Calculated properties

Within r2SCAN with spin–orbit coupling, CB electrons in LaPtSbO₆ [P312, trigonal] is found to have a Seebeck coefficient at 900 K (doping 1e+18 per cm³) of -819 μV/K, a Seebeck coefficient at 900 K (doping 1e+19 per cm³) of -621 μV/K, a Seebeck coefficient at 900 K (doping 1e+20 per cm³) of -423 μV/K and a Seebeck coefficient at 900 K (doping 1e+21 per cm³) of -226 μV/K.
Holes in the valence band of MgAl₂Si₂ [P3̄m1, trigonal] was studied in HSE06 with spin–orbit coupling, where its Seebeck coefficient at 900 K (doping 1e+18 per cm³) equals -40 μV/K, its Seebeck coefficient at 900 K (doping 1e+19 per cm³) equals -40 μV/K, its Seebeck coefficient at 900 K (doping 1e+20 per cm³) equals -31 μV/K and its Seebeck coefficient at 900 K (doping 1e+21 per cm³) equals 44 μV/K.
Within r2SCAN with spin–orbit coupling, CB electrons in B-type scandium sesquioxide is found to have a Seebeck coefficient at 900 K (doping 1e+18 per cm³) of -787 μV/K, a Seebeck coefficient at 900 K (doping 1e+19 per cm³) of -589 μV/K, a Seebeck coefficient at 900 K (doping 1e+20 per cm³) of -392 μV/K and a Seebeck coefficient at 900 K (doping 1e+21 per cm³) of -200 μV/K.
CB electrons in Cd₂Sn₂As₃P [C2, monoclinic] was studied in r2SCAN with spin–orbit coupling (remark: The undoped crystal's own electrons and holes change the coefficient by 10 μV/K or more up to 10¹⁸ per cm³ at 600 K and up to 10¹⁸ at 900 K, and the second set's often at heavier doping and lower temperature too. Those values hang on the gap, and on giving electrons and holes the same relaxation time. r2SCAN usually makes a gap too narrow. HSE06 gives these bands a gap of 0.50 eV), where its Seebeck coefficient at 900 K (doping 1e+18 per cm³) equals -104 μV/K and its Seebeck coefficient at 900 K (doping 1e+19 per cm³) equals -102 μV/K.
Within r2SCAN with spin–orbit coupling, holes in the valence band of perovskite sodium magnesium hydride is found to have a Seebeck coefficient at 900 K (doping 1e+18 per cm³) of 740 μV/K, a Seebeck coefficient at 900 K (doping 1e+19 per cm³) of 542 μV/K, a Seebeck coefficient at 900 K (doping 1e+20 per cm³) of 348 μV/K and a Seebeck coefficient at 900 K (doping 1e+21 per cm³) of 182 μV/K.
Within r2SCAN with spin–orbit coupling, CB electrons in MgZnGe₂O₆ [C2/c, monoclinic] is found to have a Seebeck coefficient at 900 K (doping 1e+18 per cm³) of -498 μV/K, a Seebeck coefficient at 900 K (doping 1e+19 per cm³) of -302 μV/K and a Seebeck coefficient at 900 K (doping 1e+20 per cm³) of -128 μV/K.
Holes in SrHfSiO5 [C2/c] was studied in HSE06 with spin–orbit coupling, where its Seebeck coefficient at 900 K (doping 1e+18 per cm³) equals 798 μV/K, its Seebeck coefficient at 900 K (doping 1e+19 per cm³) equals 600 μV/K, its Seebeck coefficient at 900 K (doping 1e+20 per cm³) equals 402 μV/K and its Seebeck coefficient at 900 K (doping 1e+21 per cm³) equals 203 μV/K.
Within r2SCAN with spin–orbit coupling, CB electrons in Sb₂TeS₂ [R3̄m, rhombohedral] (remark: The undoped crystal's own electrons and holes change the coefficient by 10 μV/K or more up to 10¹⁹ per cm³ at 900 K, and the second set's often at heavier doping and lower temperature too. Those values hang on the gap, and on giving electrons and holes the same relaxation time. r2SCAN usually makes a gap too narrow. HSE06 gives these bands a gap of 1.08 eV) is found to have a Seebeck coefficient at 900 K (doping 1e+18 per cm³) of -279 μV/K, a Seebeck coefficient at 900 K (doping 1e+19 per cm³) of -441 μV/K, a Seebeck coefficient at 900 K (doping 1e+20 per cm³) of -274 μV/K and a Seebeck coefficient at 900 K (doping 1e+21 per cm³) of -130 μV/K.
Holes in the valence band of BiSbO₃ [Pnnm, orthorhombic] was studied in HSE06 with spin–orbit coupling, where its Seebeck coefficient at 900 K (doping 1e+18 per cm³) equals 826 μV/K, its Seebeck coefficient at 900 K (doping 1e+19 per cm³) equals 627 μV/K, its Seebeck coefficient at 900 K (doping 1e+20 per cm³) equals 429 μV/K and its Seebeck coefficient at 900 K (doping 1e+21 per cm³) equals 233 μV/K.
Within HSE06 with spin–orbit coupling, holes in SiS2 [P21/c] is found to have a Seebeck coefficient at 900 K (doping 1e+18 per cm³) of 808 μV/K, a Seebeck coefficient at 900 K (doping 1e+19 per cm³) of 610 μV/K, a Seebeck coefficient at 900 K (doping 1e+20 per cm³) of 412 μV/K and a Seebeck coefficient at 900 K (doping 1e+21 per cm³) of 214 μV/K.
Within r2SCAN with spin–orbit coupling, holes in the valence band of TmCuGe [P6₃/mmc, hexagonal] (remark: The undoped crystal's own electrons and holes change the coefficient by 10 μV/K or more up to 10²¹ per cm³ at 300 K, up to 10²¹ at 600 K and up to 10²¹ at 900 K, and the second set's often at heavier doping and lower temperature too. Those values, of which some even have their sign reversed, hang on the overlap, and on giving electrons and holes the same relaxation time. r2SCAN can close a real gap. In the DFT code and without spin-orbit coupling, HSE06 gives these bands no gap) is found to have a Seebeck coefficient at 900 K (doping 1e+18 per cm³) of -32 μV/K, a Seebeck coefficient at 900 K (doping 1e+19 per cm³) of -32 μV/K, a Seebeck coefficient at 900 K (doping 1e+20 per cm³) of -31 μV/K and a Seebeck coefficient at 900 K (doping 1e+21 per cm³) of -20 μV/K.
Within HSE06 with spin–orbit coupling, CB electrons in InSb₃S₆ [P2₁/m, monoclinic] is found to have a Seebeck coefficient at 900 K (doping 1e+18 per cm³) of -630 μV/K, a Seebeck coefficient at 900 K (doping 1e+19 per cm³) of -432 μV/K, a Seebeck coefficient at 900 K (doping 1e+20 per cm³) of -235 μV/K and a Seebeck coefficient at 900 K (doping 1e+21 per cm³) of -93 μV/K.
Within HSE06 with spin–orbit coupling, holes in Zn3(BO3)(PO4) [Cm] is found to have a Seebeck coefficient at 900 K (doping 1e+18 per cm³) of 788 μV/K, a Seebeck coefficient at 900 K (doping 1e+19 per cm³) of 589 μV/K, a Seebeck coefficient at 900 K (doping 1e+20 per cm³) of 391 μV/K and a Seebeck coefficient at 900 K (doping 1e+21 per cm³) of 194 μV/K.
CB electrons in CdZnGe₂P₄ [I4̄, tetragonal] was studied in HSE06 with spin–orbit coupling, where its Seebeck coefficient at 900 K (doping 1e+18 per cm³) equals -624 μV/K, its Seebeck coefficient at 900 K (doping 1e+19 per cm³) equals -428 μV/K, its Seebeck coefficient at 900 K (doping 1e+20 per cm³) equals -252 μV/K and its Seebeck coefficient at 900 K (doping 1e+21 per cm³) equals -130 μV/K.
Within HSE06 with spin–orbit coupling, holes in the valence band of ZnInAsSe [R3m, rhombohedral] is found to have a Seebeck coefficient at 900 K (doping 1e+18 per cm³) of 568 μV/K, a Seebeck coefficient at 900 K (doping 1e+19 per cm³) of 386 μV/K, a Seebeck coefficient at 900 K (doping 1e+20 per cm³) of 213 μV/K and a Seebeck coefficient at 900 K (doping 1e+21 per cm³) of 90 μV/K.
Holes in the valence band of HgZnTe₂ [I4̄2d, tetragonal] was studied in HSE06 with spin–orbit coupling, where its Seebeck coefficient at 900 K (doping 1e+18 per cm³) equals 540 μV/K, its Seebeck coefficient at 900 K (doping 1e+19 per cm³) equals 395 μV/K, its Seebeck coefficient at 900 K (doping 1e+20 per cm³) equals 208 μV/K and its Seebeck coefficient at 900 K (doping 1e+21 per cm³) equals 78 μV/K.
Within r2SCAN with spin–orbit coupling, holes in the valence band of GaAlSb₂ [I4̄2d, tetragonal] (remark: The undoped crystal's own electrons and holes change the coefficient by 10 μV/K or more up to 10¹⁸ per cm³ at 900 K, and the second set's often at heavier doping and lower temperature too. Those values hang on the gap, and on giving electrons and holes the same relaxation time. r2SCAN usually makes a gap too narrow. HSE06 gives these bands a gap of 1.23 eV) is found to have a Seebeck coefficient at 900 K (doping 1e+18 per cm³) of 474 μV/K, a Seebeck coefficient at 900 K (doping 1e+19 per cm³) of 375 μV/K, a Seebeck coefficient at 900 K (doping 1e+20 per cm³) of 196 μV/K and a Seebeck coefficient at 900 K (doping 1e+21 per cm³) of 80 μV/K.
Holes in PtIn8O8 [Fm-3m] was studied in HSE06 with spin–orbit coupling, where its Seebeck coefficient at 900 K (doping 1e+18 per cm³) equals 812 μV/K, its Seebeck coefficient at 900 K (doping 1e+19 per cm³) equals 614 μV/K, its Seebeck coefficient at 900 K (doping 1e+20 per cm³) equals 415 μV/K and its Seebeck coefficient at 900 K (doping 1e+21 per cm³) equals 212 μV/K.
Within r2SCAN with spin–orbit coupling, CB electrons in iridarsenite (iridium diarsenide) (remark: The undoped crystal's own electrons and holes change the coefficient by 10 μV/K or more up to 10¹⁹ per cm³ at 900 K, and the second set's often at heavier doping and lower temperature too. Those values hang on the gap, and on giving electrons and holes the same relaxation time. r2SCAN usually makes a gap too narrow. HSE06 gives these bands a gap of 1.28 eV) is found to have a Seebeck coefficient at 900 K (doping 1e+18 per cm³) of -56 μV/K, a Seebeck coefficient at 900 K (doping 1e+19 per cm³) of -515 μV/K, a Seebeck coefficient at 900 K (doping 1e+20 per cm³) of -351 μV/K and a Seebeck coefficient at 900 K (doping 1e+21 per cm³) of -188 μV/K.
Holes in the valence band of NaScCl₄ [Pbcn, orthorhombic] was studied in r2SCAN with spin–orbit coupling (remark: The holes are so heavy that they may hop rather than move in bands, which the calculation assumes), where its Seebeck coefficient at 900 K (doping 1e+18 per cm³) equals 825 μV/K, its Seebeck coefficient at 900 K (doping 1e+19 per cm³) equals 627 μV/K, its Seebeck coefficient at 900 K (doping 1e+20 per cm³) equals 429 μV/K and its Seebeck coefficient at 900 K (doping 1e+21 per cm³) equals 232 μV/K.
Holes in AgAuGa2Te4 [I-4] was studied in HSE06 with spin–orbit coupling, where its Seebeck coefficient at 900 K (doping 1e+18 per cm³) equals 318 μV/K, its Seebeck coefficient at 900 K (doping 1e+19 per cm³) equals 377 μV/K, its Seebeck coefficient at 900 K (doping 1e+20 per cm³) equals 204 μV/K and its Seebeck coefficient at 900 K (doping 1e+21 per cm³) equals 84 μV/K.
CB electrons in barium yttrium niobate [I4/m, tetragonal] was studied in HSE06 with spin–orbit coupling, where its Seebeck coefficient at 900 K (doping 1e+18 per cm³) equals -770 μV/K, its Seebeck coefficient at 900 K (doping 1e+19 per cm³) equals -571 μV/K, its Seebeck coefficient at 900 K (doping 1e+20 per cm³) equals -373 μV/K and its Seebeck coefficient at 900 K (doping 1e+21 per cm³) equals -178 μV/K.
Holes in the valence band of GaH₂P₃O₁₀·2H₂O [P2/c, monoclinic] was studied in HSE06 with spin–orbit coupling (remark: The holes are so heavy that they may hop rather than move in bands, which the calculation assumes), where its Seebeck coefficient at 900 K (doping 1e+18 per cm³) equals 788 μV/K, its Seebeck coefficient at 900 K (doping 1e+19 per cm³) equals 590 μV/K, its Seebeck coefficient at 900 K (doping 1e+20 per cm³) equals 392 μV/K and its Seebeck coefficient at 900 K (doping 1e+21 per cm³) equals 194 μV/K.
Within r2SCAN with spin–orbit coupling, holes in the valence band of Sn₂B₂O₅ [P1, triclinic] (remark: The holes are so heavy that they may hop rather than move in bands, which the calculation assumes) is found to have a Seebeck coefficient at 900 K (doping 1e+18 per cm³) of 764 μV/K, a Seebeck coefficient at 900 K (doping 1e+19 per cm³) of 566 μV/K, a Seebeck coefficient at 900 K (doping 1e+20 per cm³) of 367 μV/K and a Seebeck coefficient at 900 K (doping 1e+21 per cm³) of 161 μV/K.